Computed values

| Formula | Symmetry | Theory | Result |
|---|---|---|---|
| As2 Pt1 Sc6 | P-62m, hexagonal | r²SCAN | elastic constant (C11) 154 GPa; elastic constant (C12) 57.8 GPa; elastic constant (C13) 68.9 GPa; elastic constant (C33) 122 GPa; elastic constant (C44) 60.8 GPa |
| Sb1 Sc4 Te4 | C2/m, monoclinic | r2SCAN+rVV10 | shear modulus 35.0 GPa; Young's modulus 85.6 GPa; Poisson ratio 0.22; density 5.44 g/cm³; hydrostatic bulk modulus 51.3 GPa; universal anisotropy index 0.44 |